Task: estimate the r²SCAN with spin-orbit coupling result for Mo2Bi3SbO12 (P1, triclinic) (temperature: 900, doping: 19).
Answer: electron conductivity effective mass at 900 K and a carrier concentration of 10¹⁹ cm⁻³ 2.41 m₀, maximum n-type power factor at 900 K (τ = 10 fs) 19.5 μW/(cm K²), best-axis power factor S²σ at optimal electron doping at 900 K for a relaxation time of 10 fs 51.5 μW/(cm K²), conductivity effective mass m*c for 10¹⁹ cm⁻³ p-type doping at 900 K 8.45 m₀, maximum p-type power factor at 900 K (τ = 10 fs) 6.8 μW/(cm K²) and peak thermoelectric power factor (PF) for holes along the most favourable axis at 900 K with a constant relaxation time of 10 fs 15.7 μW/(cm K²)

Q: What does r²SCAN with spin-orbit coupling give for W2Bi3SbO12 (P1, triclinic) (temperature: 900, doping: 19)?
A: The electron conductivity effective mass at 900 K and a carrier concentration of 10¹⁹ cm⁻³ is 1.26 m₀, the maximum n-type power factor at 900 K (τ = 10 fs) is 20.7 μW/(cm K²), the best-axis power factor S²σ at optimal electron doping at 900 K for a relaxation time of 10 fs is 40.3 μW/(cm K²), the conductivity effective mass m*c for 10¹⁹ cm⁻³ p-type doping at 900 K is 8.22 m₀, the maximum p-type power factor at 900 K (τ = 10 fs) is 6.5 μW/(cm K²) and the peak thermoelectric power factor (PF) for holes along the most favourable axis at 900 K with a constant relaxation time of 10 fs is 14.3 μW/(cm K²).